compound	space group	case	method	remark	workfunction [eV]
SrAuZn3	I4mm, #107	(100) surface plane, 6.4 Å slab	HISS	-	3.3
Fe5As	Cmmm, #65	(010) surface plane, 11.8 Å slab	BEEF-vdW	-	5.2
NbRuP	Pnma, #62	(001) surface plane, 7.1 Å slab	HSE06 hybrid DFT	-	4.0
Ti4MnCo5	P4/mmm, #123	(110) surface plane, 4.2 Å slab	DFT (PBEsol)	-	4.2
chromium monogermanide	P6/mmm, #191	(10-10) surface plane, 10.0 Å slab	HSE06 hybrid DFT	-	4.4
Sc3Zn4Al2	C2/m	(010) surface, 4.3 Å film	DFT (PBEsol)	doubtful: the cells may differ in a second way, such as a distortion that only some of them made, so their differences needn't come from the stated change	4.2
CaAuZn2	-	(010) film, about 10 Å thick (on the ordered crystal's own axes)	BEEF-vdW	-	3.1
MnCoGa	I4mm, #107	(100) surface plane, 5.9 Å slab	HSE06 hybrid DFT	-	3.6